pristine W(110), surface W atom (bonded to 10 W, and to N and Sn of the adsorbate; 0.1 Å above the adsorbate-free surface's top heavy atom; one of 3 alike) beside reacted Sn(NMe2)4 (split into C4H12N2Sn (on W) and 2 × C2H6N (on W)), at a coverage of 0.88/nm² | RPBE ΔSCF on r2SCAN+rVV10 geometries (remark: its lab check passed, but had no case like this; other products may be lower) | core-level W 4f7/2 binding energy (from the Fermi level, calibrated to one measured line) 31.29 eV | core-level W 4f7/2 binding-energy shift (relative to the substrate's own line) -0.10 eV